formula, system, method, remark, result
Lu + Pb system (two neutral atoms in free space), "lowest potential curve found, separated-atom asymptote set to zero", scalar-relativistic ωB97M-V, "not checked against measurements; lacks spin-orbit coupling, which matters here", two-body interaction energy at 1.2 Å separation 139.9 eV; two-body interaction energy at 1.3 Å separation 93.36 eV; two-body interaction energy at 1.4 Å separation 62.65 eV; two-body interaction energy at 1.5 Å separation 42.14 eV; two-body interaction energy at 1.6 Å separation 28.32 eV; two-body interaction energy at 1.8 Å separation 12.53 eV
Lu + Ta system (two neutral atoms in free space), "lowest potential curve found, separated-atom asymptote set to zero", scalar-relativistic Hartree-Fock, "not checked against measurements; lacks spin-orbit coupling, which matters here", two-body interaction energy at 1.1 Å separation 159.8 eV; two-body interaction energy at 1.2 Å separation 101.2 eV; two-body interaction energy at 1.3 Å separation 65.69 eV; two-body interaction energy at 1.4 Å separation 42.84 eV; two-body interaction energy at 1.5 Å separation 27.89 eV; two-body interaction energy at 1.6 Å separation 18.31 eV